Simulation summary

tetragonal ZrP2Se6 (space group P42/m, no. 84) | r2SCAN | ΔEf -0.60 eV per atom